crystal & space group & case & functional & remark & result \\
\hline
amorphous InGaZnO4 quenched at 270 K/ps & - & O atom (neighbours Ga at 1.79 Å (which has 4 O), Zn at 1.91 Å (4 O), Zn at 1.92 Å (4 O); 2.41 Å from the defect) at interstitial H (charge 0; as H on metal; nearest metals Zn at 1.8 Å, Zn at 2.0 Å, In at 2.3 Å, Ga at 2.7 Å and Ga at 3.1 Å) & r²SCAN & a learned potential made the glass; this form is never the stable one in HSE06 & A_iso(¹⁷O) -31.5 MHz; ¹⁷O hyperfine principal value (smallest in magnitude) -16.4 MHz; ¹⁷O hyperfine principal value (intermediate in magnitude) -16.6 MHz; largest-magnitude ¹⁷O A-tensor principal component -61.6 MHz \\
bare anatase TiO2(101) & - & surface O atom (bonded to 2 Ti, and to Si of the adsorbate; level with the adsorbate-free surface's top heavy atom) beside reacted SiMe3Cl (split into C3H9Si (on O) and Cl (on Ti)), coverage 0.86 per nm² & PBEsol ΔSCF on r2SCAN+rVV10 geometries & its lab check passed, but had no case like this; other products may be lower & O 1s core-level binding energy (CLBE, from the surface's pre-adsorption vacuum level, aligned to one measured peak) 536.73 eV; ΔBE(O 1s) vs. the substrate peak 1.06 eV \\
wurtzite GaN & - & substitutional Tc impurity at the Ga site, μ_tot(q = +2) = 2 μB, μ_tot(q = +1) = 1 μB & DD-r2SCAN & such values missed their lab check & vertical emission energy for recombination of a conduction band electron with the defect in charge state +2 1.35 eV; vertical photoionisation energy for electron release from charge state +1 2.43 eV; Eem^vert (h⁺ capture, initial q = +1) 1.26 eV; vertical optical transition energy for hole ionization at q = +2 2.34 eV \\
gaseous Bi(NMe2)3 & - & name: tris(dimethylamido)bismuth & ωB97X-D3(BJ) & - & Hirshfeld partial charge on bismuth 0.54 e; Hirshfeld partial charge on each N(CH3)2 ligand -0.17 e \\
amorphous In-Ga-Zn oxide (In:Ga:Zn = 4:2:3) & - & O atom (bonded to 2 In and 1 Ga; 3.68 Å from the defect) at an O vacancy holding one H (charge -1; as H on metal; the missing O was bonded to 1 In, 1 Ga and 2 Zn; nearest metals Ga at 1.7 Å, Zn at 2.1 Å, In at 2.5 Å, Zn at 2.9 Å and Zn at 3.5 Å) & r²SCAN & such values missed their lab check; a learned potential made the glass; it may ionize in a larger cell; metals trap two of the electrons, and in HSE06 such forms are almost never as stable as charge +1 & ¹⁷O QCC (C_Q) -4.14 MHz; electric-field-gradient (EFG) asymmetry η 0.88 \\
low-temperature Ni3Sn2 & - & structure optimized with r2SCAN, axes chosen so that c > a > b & HSE06 & - & G/A (ballistic) across (001) 0.431 ×10¹⁵ S/m²; G/A (ballistic) across (100) 0.673 ×10¹⁵ S/m²; G/A (ballistic) across (010) 0.505 ×10¹⁵ S/m²; G/A (ballistic) across (110) 0.542 ×10¹⁵ S/m²; G/A (ballistic) across (101) 0.583 ×10¹⁵ S/m²; G/A (ballistic) across (011) 0.478 ×10¹⁵ S/m² \\
O-doped wurtzite Al0.75Sc0.25N with O on 12.5% of anion sites and charge-compensating vacancies on 4.17% of cation sites & - & zero stress, single Al34Sc12N42O6 SQS, homogeneous polarization switching via the nonpolar h-BN-like phase & PBEsol & - & spontaneous polarization Ps (half the switched charge along c) 105.3 μC/cm² \\
individual Mo atom on the (100) surface of Ir & - & - & PBEsol & the same calculation in r2SCAN+rVV10 missed its lab check on metal adatoms & E_ads (vs. isolated atom, negative = bound) -6.997 eV \\
oxygen vacancy near the a-SiO2/a-InGaZnO4 interface & - & 6.3 Å into the amorphous InGaZnO4 from interface 2, total charge +2, reaction: H in the O vacancy + H on a nearby anion → the vacancy + H2 & HISS & one path at one site in one model; the reactants have a lower arrangement; not checked against measurements & forward activation energy 0.72 eV \\
HF-assisted H2O2 oxidation of the Si-Si bond of the Si model cluster Si(SiH3)(OH)2-SiH3 in aqueous solution & - & multi-step oxidation pathway, 3 extra explicit waters, 1 mol L⁻¹ pre-associated etchant & B3LYP-D4/C-PCM & this method missed its lab check & free energy difference at 25 °C between the two points that fix the ωB97M-V barrier (upper minus lower) 77.7 kJ/mol \\
two-atom system of uncharged Ni and Au in free space & - & collision: head-on, energy: CM frame, electronic state: lowest found & scalar-relativistic CCSD(T) & not checked against measurements & minimum approach distance at an energy of 1 eV 1.846 Å; minimum approach distance at an energy of 3 eV 1.756 Å; minimum approach distance at an energy of 10 eV 1.585 Å; minimum approach distance at an energy of 30 eV 1.371 Å; minimum approach distance at an energy of 100 eV 1.110 Å \\
zincblende InAs & - & Si at an interstitial site, N_defect = 1e20 cm^-3, charge state +2, free-carrier scattering omitted & HSE06 (partly with r2SCAN force constants) + T-matrix and Boltzmann transport & the same calculation in r2SCAN missed its lab check on dopants that give free carriers; the defect's scattering is probably a little low & relative reduction in κph (300 K) 35 %; added lattice thermal resistivity Δ(1/κL) at 300 K 20 m K/kW \\
amorphous In-Ga-Zn-O (In:Ga:Zn = 3:1:1) & - & O atom (bonded to 3 In and 1 Zn; 3.09 Å from the defect) at an O vacancy holding two H (charge 0; as two H on metals; the missing O was bonded to 3 In; nearest metals In at 2.0 Å, In at 2.2 Å, In at 2.5 Å, Zn at 2.6 Å and In at 3.6 Å) & LAK on r2SCAN geometries & such values missed their lab check; a learned potential made the glass; the sign means little, as η is near 1 & ¹⁷O QCC (C_Q) 1.82 MHz \\
amorphous In-Ga-Zn-O (In:Ga:Zn = 1:3:6) & - & O atom (of a hydroxyl; neighbours Ga at 2.01 Å (which has 4 O), Zn at 2.07 Å (4 O), In at 2.27 Å (5 O); H at 1.013 Å; 1.01 Å from the defect) at interstitial H (charge +1; as a hydroxyl; nearest metals Ga at 2.4 Å, In at 2.6 Å, In at 2.6 Å, Zn at 2.7 Å and Zn at 2.9 Å), 1 eV broadening, energies calibrated against the measured ZnO peak & r2SCAN with half a core hole & not checked against measurements; a learned potential made the glass & O K-edge XAS peak cross-section (1st of 2 peaks) 0.84 Mb; maximum cross-section σ_max of O K-edge absorption peak 2 of 2 1.24 Mb \\
HfSi2 & Cmcm & Si_Hf-V_Hf pair & PBEsol + transition-state theory with r2SCAN vibrations & the same calculation in r2SCAN missed its lab check on diffusion in compounds; a lower path may exist & lg D of the migrating defect in the [100] direction (a axis), D in cm² s⁻¹, 300 °C -33.5 \\
+2 charge state of the peroxide created when holes self-trap in amorphous In2O3 & - & within a few Å of an O site at EV, original In–O bond distances 2.03/2.07/2.07 Å, EF = EC, relative to the defect-free film & HISS & a learned potential made the glass; not checked against measurements, and a related check on crystals missed; one site in one model & E^f (q = +2) 3.20 eV \\
inward diffusion of N at the Si-terminated NiSi2(111) surface & - & 2.0 N atoms/nm², from its most stable site on the surface to that up to 2.58 Å deep & RPBE + harmonic transition-state theory on rescaled rev-vdW-DF2 geometries and vibrations & not checked against measurements & base-10 logarithm of the rate constant in s⁻¹ at 200 °C -0.7; base-10 logarithm of the rate constant in s⁻¹ at 300 °C 1.7; base-10 logarithm of the rate constant in s⁻¹ at 400 °C 3.4 \\
Ta & Im-3m & free-standing (110) nanofilm (thickness 0.7 nm), 3 layers of atoms, upper face decorated with ordered oxygen adatoms (6.5 nm⁻²), J ∥ [1-1-1], T = 300 K & RPBE on rescaled r2SCAN geometries & not checked against measurements & conductance per unit width in the ballistic limit 8.16 G₀/nm; area-specific ballistic conductance G_bal/A 0.893 ×10¹⁵ S/m²; ballistic conductance per unit area relative to bulk 0.528; σ/σ_bulk in the constant relaxation time approximation with τ = τ_bulk 0.304; ballistic conductance ratio G/G_clean (same crystallographic direction) 0.632 \\
Cu2As & P4/nmm & r2SCAN structure & LAK + Boltzmann transport with a constant mean free path & the same calculation in r2SCAN missed its lab check & Hall carrier density at 295 K from the absolute value of the average Hall coefficient 7.72 ×10²² cm⁻³; ratio of Hall mobility to mean free path (in nm) at 295 K 0.767 cm² V⁻¹ s⁻¹ \\
second transition state in the aqueous cleavage of the Si-Si bond of Si(OSiH3)3-SiH3 (a cluster model of silicon under its native oxide) by HF & - & 3 further explicit waters, etchant at 1 mol/L, associative path; at this point: Si-Si breaks & ωB97M-V/SMD//B3LYP-D4 & - & Si(central)–Si(leaving) Wiberg index 0.26; IAO atomic charge at the Si centre 1.88 e; partial charge on the leaving silicon from intrinsic atomic orbital analysis -0.17 e \\
gaseous AlMe(CH2SiMe3) & - & name: methyl(trimethylsilylmethyl)aluminium & ωB97M-V//ωB97X-D3(BJ) & not checked against measurements & adiabatic ionization energy (rearranged cation) 5.51 eV \\
Sn(SiCl3)Cl2⁺ + Cl + 2e⁻ channel in electron ionization of gaseous Sn(SiCl3)Cl3 & - & - & ωB97M-V//ωB97X-D3(BJ) & not checked against measurements & thermochemical onset at 0 K 11.41 eV \\
amorphous In-Ga-Zn-O (In:Ga:Zn = 4:1:1) & - & hydroxyl's O at interstitial H (charge +1) & HSE06 on r2SCAN geometries & such values missed their lab check; a learned potential made the glass; some sites aren't minima in HSE06; some sites include a lasting rearrangement of the glass & size of the quadrupole coupling C_Q of ¹⁷O (mean over the 5 sites where it's bonded to 3 In) 5.08 MHz \\
monoclinic HfO2(-111) hydroxylated to 2.3 bridged and 2.3 terminal OH groups/nm² & - & O atom (bonded to C, and to Hf of the surface) of intact adsorbed MeCHO, 0.76 nm⁻² coverage & PBEsol ΔSCF on r2SCAN+rVV10 geometries & not checked against measurements; a bond of the surface opens & core-level O 1s binding-energy shift (relative to O bonded to C in gaseous MeCHO) -2.77 eV \\
dissociative ionization of gaseous WF2Cl into WF2 + Cl⁺ + 2 e⁻ by electron impact & - & - & PBE0-D3(BJ)//ωB97X-D3(BJ) & not checked against measurements; a ground state's spin is unsure & thermochemical onset at 0 K 17.19 eV \\
CCO adsorbed on Mo(321) & - & - & r2SCAN+rVV10//rev-vdW-DF2 & the same calculation in rev-vdW-DF2 missed its lab check & formation energy E_f with respect to gaseous CH4, H2O and H2 1.69 eV \\
one Sn atom on defect-free freestanding single-layer InSe & - & at the energy maximum along the penetration reaction coordinate & r2SCAN+rVV10 & - & perpendicular distance from the mid-plane of the sheet 0.68 Å; Bader charge on the Sn atom 0.21 e; Hirshfeld magnetic moment of Sn 0.00 μ_B; net spin moment 0 μ_B; nearest-neighbor Sn–Se distance 2.55 Å; nearest-neighbor Sn–In distance 2.81 Å \\
HF/fluorinated α-Al2O3(0001), θ(HF) = 2.9 nm⁻², bridging F before adsorption 15.3 nm⁻² & - & periodic surface cell, 1.37 nm² in area & rev-vdW-DF2//r2SCAN+rVV10 & a rebuilt layer, which a real surface needn't reach & surface-modification-induced change in vacuum level relative to the electrostatic potential at the slab center -0.27 eV \\
gas-phase reaction HfMe4 + H2O → HfMe3(OH) + CH4 & - & - & r2SCAN-D4//PBE0-D3(BJ) & not checked against measurements & reaction enthalpy ΔHr at T = 298 K -189.8 kJ/mol \\
SrSnO3 in its perovskite form & - & (110) thin film at a biaxial misfit strain of -2%, Pnma symmetry & PBEsol & not checked against measurements & strain energy relative to the unstrained cell 41.2 meV per formula unit; average in-plane stress (tensile positive) -5.5 GPa \\
electron-impact fragmentation of CoBr(CO)3 gas into the cation Co(CO)3⁺ and the atomic anion Br⁻ & - & - & PBE0-D3(BJ)//ωB97X-D3(BJ) & not checked against measurements; a ground state's spin is unsure & thermochemical onset at 0 K 6.92 eV \\
gaseous SeBr3 & - & name: selenium tribromide & r2SCAN-D4//ωB97X-D3(BJ) & not checked against measurements & vertical IP 8.82 eV; adiabatic IP 8.06 eV; electron affinity at the fixed neutral geometry 2.85 eV; electron affinity (adiabatic) 3.72 eV; vertical photodetachment energy of the anion 3.85 eV \\